DFT results

r2SCAN+rVV10//rev-vdW-DF2 predicts that dissociation of adsorbed CH₃C(C)CH₃ into CH₃C(C)CH₂* and H* on Al-terminated Al₃Ti(110) (remark: not checked against measurements) has a reaction energy for separately adsorbed reactants and products of 0.33 eV.
ωB97M-V//r2SCAN+rVV10 with a CCSD(T) cluster correction gives the reaction OH* + MeSH → SMe* + H2O (MeSH = methanethiol) on a-SiO₂ with an OH site density of 4.1 sites/nm² (cell footprint 1.45 nm²) (remark: not checked against measurements; one patch of a glass that a learned potential made; the reference surface relaxed to a lower form; the slab has a lower form) a reaction energy to the adsorbed products, relative to the separated reactants of 0.38 eV, a ΔE_r for non-interacting reactants going to non-interacting products of 0.79 eV and a product desorption energy of 0.40 eV.
optB88-vdW//r2SCAN+rVV10 predicts that the reaction RuCpEt(CO)2 → Ru(C5H5)Et(CO)* + CO* (RuCpEt(CO)2 = dicarbonyl(cyclopentadienyl)(ethyl)ruthenium) at a full inhibitor layer of bis(dimethylamino)dimethylsilane (bound by SiMe2(NMe2)2 → SiC6H17N2* + ½ H2; 1.9 per nm²) on bare Ru(0001) slab (cell footprint 1.57 nm²) (remark: not checked against measurements; the inhibitors move aside, over an unknown barrier) has a reaction energy to the adsorbed products, relative to the separated reactants of -0.64 eV.
RPBE//rev-vdW-DF2 gives MoO(NH₃)Cl₄* → MoO(HCl)(NH₂)Cl₃* on the Mo/N-terminated β-Mo₂N(001) surface (remark: this method puts whole depositions too far uphill) a reaction energy for separately adsorbed reactants and products of 1.79 eV.
rev-vdW-DF2//r2SCAN+rVV10 predicts that the reaction N-H* + HfCp(OMe)3 → N-Hf(OMe)3* + CpH (HfCp(OMe)3 = (cyclopentadienyl)trimethoxohafnium) on amorphous Si3N4 with 4.3 NH2 and 4.3 NH per nm² (1.16 nm² cell) (remark: not checked against measurements; its edge-sharing tetrahedra may be unusually reactive; one patch of a glass that a learned potential made; the slab has a lower form) has a reaction energy to the adsorbed products, relative to the separated reactants of -0.89 eV, a ΔE_r for non-interacting reactants going to non-interacting products of -0.32 eV and a product desorption energy of 0.58 eV.
rev-vdW-DF2 gives the elementary step SiH₂Cl* + * → SiH₂* + Cl* on Ir(111) (remark: not checked against measurements) a reaction energy for separately adsorbed reactants and products of -0.25 eV.
RPBE//rev-vdW-DF2 predicts that the reaction CCHCHCHCO* → CCHCHCHC* + O* on Rh(111) precovered with 7.9 O per nm² (1.01 nm² cell) (remark: not checked against measurements; the layer rearranges into a higher form than its reference, and a lower one may exist; the search may have missed a lower arrangement of the layer) has a reaction energy for separately adsorbed reactants and products of 0.63 eV.
optB88-vdW//rev-vdW-DF2 gives H abstraction from AlH(N(CH₃)₃)* by the Mo(110) surface giving Al(N(CH₃)₃)* + H* (remark: this method puts whole depositions too far uphill) a reaction energy for separately adsorbed reactants and products of -0.18 eV.